DFT results

* NH3 adsorbed on Ir(211): optB88-vdW//rev-vdW-DF2 (remark: the same calculation in rev-vdW-DF2 missed its lab check on binding energies) Gibbs free energy change on adsorption (harmonic) at 200 °C and 10 Pa -0.28 eV, Gibbs free energy change on adsorption (harmonic) at 300 °C and 10 Pa -0.06 eV, Gibbs free energy change on adsorption (harmonic) at 400 °C and 10 Pa 0.15 eV
* cyclic fragment cyclo[CH2CH2CH2CH2CH2CH2CHCH] on the Si-terminated PtSi(011) slab (cell axes b < a < c): RPBE//rev-vdW-DF2 (remark: the same calculation in rev-vdW-DF2 missed its lab check on binding energies) Gibbs free energy change on adsorption (harmonic) at 200 °C and 10 Pa 0.52 eV, Gibbs free energy change on adsorption (harmonic) at 300 °C and 10 Pa 0.81 eV, Gibbs free energy change on adsorption (harmonic) at 400 °C and 10 Pa 1.11 eV